Calculated properties

r²SCAN predicts that Hg2Na (P6/mmm) has a minimum over directions of the r2SCAN phonon-limited resistivity ρ at 300 K of 19.54 micro-ohm cm, a ratio of the largest to the smallest principal resistivity calculated with r2SCAN of 1.26, a phonon-limited resistivity at 77 K from the Ziman formula (r2SCAN) of 5.58 micro-ohm cm, a temperature coefficient of the phonon-limited resistivity at 300 K in r2SCAN of 0.34 % per K, a Drude mean free time of electrons at 300 K from the r2SCAN functional of 5.1 fs and a r2SCAN plasma frequency of 6.48 eV.

r²SCAN gives SnKC3Sb (P-3m1) a minimum over directions of the r2SCAN phonon-limited resistivity ρ at 300 K of 10.44 micro-ohm cm, a ratio of the largest to the smallest principal resistivity calculated with r2SCAN of 231.20, a phonon-limited resistivity at 77 K from the Ziman formula (r2SCAN) of 2.51 micro-ohm cm, a temperature coefficient of the phonon-limited resistivity at 300 K in r2SCAN of 0.539 % per K, a Drude mean free time of electrons at 300 K from the r2SCAN functional of 39.3 fs and a r2SCAN plasma frequency of 2.82 eV.